Relaxed structures from a DFT study of Ag at the (11-22)[1-100] symmetric tilt grain boundary in hcp Ru

They can include metastable forms and reference structures, such as a clean host or a free molecule. Learned potentials proposed many of the starting structures, and made any amorphous part.

A slab (AgRu175, net moment 0.2 μB), relaxed in r2SCAN with the first 24 atoms held:
176
Lattice="9.3673 5.0477 0 0 10.0955 0 0 0 36.82" pbc="T T F"
Ru 3.11 3.058 16.586
Ru 3.917 5.582 16.586
Ru 8.601 5.582 16.586
Ru 3.11 8.106 16.586
Ru 7.793 8.106 16.586
Ru 3.917 10.629 16.586
Ru 8.601 10.63 16.586
Ru 7.793 13.153 16.586
Ru 0.765 2.327 17.836
Ru 1.579 4.851 17.836
Ru 6.262 4.851 17.836
Ru 0.765 7.375 17.836
Ru 5.448 7.375 17.836
Ru 1.579 9.899 17.836
Ru 6.262 9.899 17.836
Ru 5.448 12.423 17.836
Ru 3.112 3.066 19.086
Ru 3.915 5.59 19.086
Ru 8.599 5.59 19.086
Ru 3.112 8.114 19.086
Ru 7.795 8.114 19.086
Ru 3.915 10.637 19.086
Ru 8.599 10.637 19.086
Ru 7.795 13.161 19.086
Ru 1.54 1.993 6.497
Ru 0.804 4.512 6.497
Ru 5.488 4.512 6.497
Ru 1.54 7.04 6.497
Ru 6.223 7.04 6.497
Ru 0.804 9.56 6.497
Ru 5.488 9.56 6.497
Ru 6.223 12.088 6.497
Ru 3.142 3.807 7.473
Ru 3.887 6.331 7.472
Ru 8.57 6.331 7.472
Ru 3.142 8.855 7.473
Ru 7.825 8.855 7.473
Ru 3.887 11.379 7.472
Ru 8.57 11.379 7.472
Ru 7.825 13.903 7.473
Ru 0.764 3.06 8.645
Ru 5.447 3.06 8.645
Ru 1.58 5.585 8.644
Ru 6.264 5.585 8.644
Ru 0.764 8.108 8.645
Ru 5.447 8.108 8.645
Ru 1.58 10.633 8.644
Ru 6.264 10.633 8.644
Ru 3.132 2.359 9.763
Ru 3.895 4.882 9.761
Ru 8.579 4.882 9.761
Ru 3.132 7.407 9.763
Ru 7.815 7.406 9.763
Ru 3.895 9.93 9.761
Ru 8.579 9.93 9.761
Ru 7.815 12.454 9.763
Ru 0.779 1.607 10.931
Ru 1.565 4.131 10.931
Ru 6.249 4.131 10.931
Ru 0.779 6.655 10.931
Ru 5.463 6.655 10.931
Ru 1.565 9.179 10.931
Ru 6.249 9.178 10.931
Ru 5.463 11.703 10.931
Ru 3.905 3.428 12.053
Ru 3.122 5.951 12.052
Ru 7.806 5.951 12.052
Ru 3.905 8.475 12.053
Ru 8.589 8.475 12.053
Ru 3.122 10.999 12.052
Ru 7.806 10.999 12.052
Ru 8.589 13.523 12.053
Ru 1.561 2.684 13.21
Ru 0.783 5.208 13.21
Ru 5.466 5.208 13.21
Ru 1.561 7.732 13.21
Ru 6.245 7.731 13.21
Ru 0.783 10.256 13.21
Ru 5.466 10.256 13.21
Ru 6.245 12.779 13.21
Ru 3.119 4.49 14.332
Ru 7.803 4.49 14.332
Ru 3.91 7.013 14.333
Ru 8.593 7.013 14.333
Ru 3.119 9.537 14.332
Ru 7.803 9.537 14.332
Ru 3.91 12.06 14.333
Ru 8.593 12.06 14.333
Ru 1.58 1.245 15.513
Ru 0.765 3.768 15.511
Ru 5.448 3.768 15.511
Ru 1.58 6.293 15.513
Ru 6.263 6.293 15.513
Ru 0.765 8.816 15.511
Ru 5.448 8.816 15.511
Ru 6.263 11.34 15.513
Ru 1.58 1.254 20.162
Ru 0.763 3.777 20.163
Ru 5.446 3.776 20.164
Ru 1.581 6.302 20.161
Ru 6.265 6.302 20.161
Ru 0.762 8.823 20.164
Ru 5.446 8.825 20.163
Ru 6.264 11.349 20.163
Ru 3.121 4.499 21.343
Ru 7.805 4.498 21.343
Ru 3.909 7.021 21.341
Ru 8.592 7.02 21.342
Ru 3.122 9.546 21.345
Ru 7.804 9.545 21.343
Ru 3.908 12.068 21.343
Ru 8.591 12.067 21.341
Ru 1.563 2.692 22.46
Ru 0.782 5.217 22.461
Ru 5.465 5.216 22.461
Ru 1.563 7.742 22.461
Ru 6.245 7.741 22.463
Ru 0.782 10.265 22.461
Ru 5.466 10.264 22.464
Ru 6.248 12.788 22.461
Ru 3.907 3.422 23.62
Ru 3.123 5.95 23.615
Ru 7.806 5.952 23.618
Ru 3.907 8.479 23.616
Ru 8.59 8.475 23.619
Ru 3.124 11.003 23.621
Ru 7.807 10.999 23.618
Ru 8.593 13.522 23.618
Ru 1.561 9.205 24.747
Ru 6.246 9.202 24.747
Ru 0.785 1.63 24.753
Ru 1.559 4.151 24.754
Ru 6.242 4.152 24.756
Ru 0.783 6.678 24.753
Ru 5.467 6.669 24.759
Ru 5.468 11.728 24.752
Ru 3.124 2.352 25.901
Ru 3.906 4.867 25.892
Ru 8.593 4.866 25.886
Ru 3.122 7.397 25.881
Ru 7.808 7.393 25.893
Ru 3.906 9.931 25.909
Ru 8.591 9.915 25.889
Ru 7.803 12.441 25.887
Ru 1.561 5.61 27.046
Ru 6.249 5.614 27.043
Ru 0.787 8.126 27.04
Ru 5.479 8.133 27.047
Ru 0.793 3.092 27.051
Ru 5.458 3.09 27.057
Ru 1.557 10.667 27.057
Ru 6.236 10.665 27.054
Ru 3.926 6.308 28.149
Ru 3.112 3.818 28.175
Ru 8.629 6.32 28.178
Ru 3.112 8.825 28.153
Ru 7.789 8.843 28.17
Ru 3.92 11.342 28.188
Ru 8.593 11.37 28.185
Ru 7.797 13.905 28.164
Ru 1.502 2 29.339
Ru 0.805 4.548 29.331
Ru 5.474 4.557 29.324
Ru 1.54 7.056 29.332
Ru 6.229 7.059 29.338
Ru 0.804 9.569 29.338
Ru 5.499 9.594 29.349
Ru 6.284 12.093 29.294
Ru 7.832 5.246 30.323
Ru 3.147 5.306 30.31
Ru 3.905 7.757 30.296
Ru 8.559 7.778 30.32
Ru 3.094 10.188 30.321
Ru 7.842 10.289 30.334
Ru 8.573 12.831 30.323
Ag 3.932 2.667 30.666

A slab (AgRu176), relaxed in r2SCAN with the first 24 atoms held:
177
Lattice="9.3673 5.0477 0 0 10.0955 0 0 0 36.82" pbc="T T F"
Ru 3.11 3.058 16.586
Ru 3.917 5.582 16.586
Ru 8.601 5.582 16.586
Ru 3.11 8.106 16.586
Ru 7.793 8.106 16.586
Ru 3.917 10.629 16.586
Ru 8.601 10.63 16.586
Ru 7.793 13.153 16.586
Ru 0.765 2.327 17.836
Ru 1.579 4.851 17.836
Ru 6.262 4.851 17.836
Ru 0.765 7.375 17.836
Ru 5.448 7.375 17.836
Ru 1.579 9.899 17.836
Ru 6.262 9.899 17.836
Ru 5.448 12.423 17.836
Ru 3.112 3.066 19.086
Ru 3.915 5.59 19.086
Ru 8.599 5.59 19.086
Ru 3.112 8.114 19.086
Ru 7.795 8.114 19.086
Ru 3.915 10.637 19.086
Ru 8.599 10.637 19.086
Ru 7.795 13.161 19.086
Ru 1.539 1.993 6.498
Ru 0.804 4.513 6.497
Ru 5.488 4.513 6.497
Ru 1.539 7.041 6.498
Ru 6.223 7.041 6.498
Ru 0.804 9.56 6.497
Ru 5.488 9.56 6.497
Ru 6.223 12.088 6.498
Ru 3.141 3.807 7.473
Ru 3.887 6.331 7.472
Ru 8.571 6.331 7.472
Ru 3.142 8.855 7.473
Ru 7.825 8.855 7.473
Ru 3.887 11.379 7.472
Ru 8.571 11.379 7.472
Ru 7.825 13.902 7.473
Ru 0.764 3.061 8.645
Ru 5.447 3.061 8.645
Ru 1.58 5.585 8.644
Ru 6.264 5.585 8.644
Ru 0.764 8.108 8.645
Ru 5.447 8.108 8.645
Ru 1.58 10.633 8.644
Ru 6.264 10.633 8.644
Ru 3.132 2.359 9.763
Ru 3.895 4.882 9.761
Ru 8.579 4.882 9.761
Ru 3.132 7.407 9.763
Ru 7.815 7.407 9.763
Ru 3.895 9.93 9.761
Ru 8.579 9.93 9.761
Ru 7.815 12.454 9.763
Ru 0.779 1.607 10.931
Ru 1.565 4.131 10.931
Ru 6.249 4.131 10.931
Ru 0.779 6.655 10.931
Ru 5.463 6.655 10.931
Ru 1.565 9.178 10.931
Ru 6.249 9.178 10.931
Ru 5.463 11.703 10.931
Ru 3.905 3.428 12.053
Ru 3.122 5.951 12.052
Ru 7.806 5.951 12.052
Ru 3.905 8.475 12.053
Ru 8.589 8.475 12.053
Ru 3.122 10.999 12.052
Ru 7.806 10.999 12.052
Ru 8.589 13.523 12.053
Ru 1.561 2.684 13.21
Ru 0.783 5.208 13.21
Ru 5.466 5.208 13.21
Ru 1.561 7.731 13.21
Ru 6.245 7.731 13.21
Ru 0.783 10.256 13.21
Ru 5.466 10.256 13.21
Ru 6.245 12.779 13.21
Ru 3.119 4.49 14.332
Ru 7.803 4.49 14.332
Ru 3.91 7.012 14.333
Ru 8.593 7.013 14.333
Ru 3.119 9.537 14.332
Ru 7.803 9.537 14.332
Ru 3.91 12.06 14.333
Ru 8.593 12.06 14.333
Ru 1.58 1.245 15.513
Ru 0.765 3.768 15.511
Ru 5.448 3.768 15.511
Ru 1.58 6.293 15.513
Ru 6.263 6.293 15.513
Ru 0.765 8.816 15.511
Ru 5.448 8.816 15.511
Ru 6.263 11.34 15.513
Ru 1.581 1.254 20.162
Ru 0.763 3.777 20.163
Ru 5.446 3.777 20.163
Ru 1.581 6.301 20.162
Ru 6.264 6.301 20.162
Ru 0.762 8.824 20.163
Ru 5.446 8.825 20.163
Ru 6.264 11.349 20.162
Ru 3.121 4.498 21.344
Ru 7.805 4.498 21.344
Ru 3.908 7.021 21.342
Ru 8.591 7.021 21.342
Ru 3.121 9.546 21.344
Ru 7.805 9.546 21.344
Ru 3.908 12.069 21.343
Ru 8.591 12.069 21.342
Ru 1.563 2.692 22.461
Ru 0.783 5.218 22.461
Ru 5.466 5.216 22.462
Ru 1.563 7.741 22.461
Ru 6.247 7.74 22.46
Ru 0.782 10.264 22.461
Ru 5.466 10.265 22.461
Ru 6.247 12.788 22.46
Ru 3.906 3.427 23.619
Ru 3.122 5.952 23.62
Ru 7.806 5.951 23.62
Ru 3.908 8.475 23.617
Ru 8.59 8.475 23.619
Ru 3.123 10.999 23.619
Ru 7.806 10.999 23.62
Ru 8.589 13.523 23.618
Ru 1.56 9.201 24.748
Ru 0.784 1.631 24.754
Ru 1.561 4.154 24.752
Ru 6.244 4.154 24.754
Ru 0.783 6.678 24.753
Ru 5.468 6.679 24.754
Ru 6.243 9.202 24.752
Ru 5.469 11.727 24.755
Ru 3.12 2.347 25.896
Ru 3.906 4.867 25.892
Ru 8.593 4.868 25.89
Ru 3.119 7.395 25.886
Ru 7.804 7.392 25.89
Ru 3.907 9.92 25.889
Ru 8.591 9.914 25.891
Ru 7.806 12.44 25.892
Ru 0.793 3.097 27.049
Ru 1.557 5.613 27.049
Ru 5.472 8.138 27.048
Ru 5.473 3.091 27.052
Ru 6.24 5.615 27.05
Ru 0.793 8.138 27.054
Ru 1.553 10.668 27.055
Ru 6.24 10.662 27.052
Ru 3.11 3.794 28.181
Ru 3.926 6.324 28.158
Ru 8.607 6.313 28.169
Ru 3.105 8.84 28.172
Ru 7.787 8.845 28.172
Ru 3.924 11.362 28.174
Ru 8.606 11.362 28.177
Ru 7.788 13.883 28.17
Ru 1.54 1.987 29.332
Ru 5.485 4.541 29.342
Ru 0.785 4.552 29.336
Ru 1.553 7.059 29.34
Ru 6.226 7.064 29.341
Ru 0.798 9.573 29.339
Ru 5.484 9.59 29.341
Ru 6.235 12.109 29.345
Ru 3.91 2.733 30.329
Ru 7.824 5.247 30.321
Ru 3.165 5.272 30.339
Ru 3.891 7.771 30.314
Ru 8.537 7.763 30.327
Ru 3.158 10.297 30.327
Ru 7.819 10.289 30.334
Ru 8.562 12.827 30.323
Ag 1.561 3.368 31.72
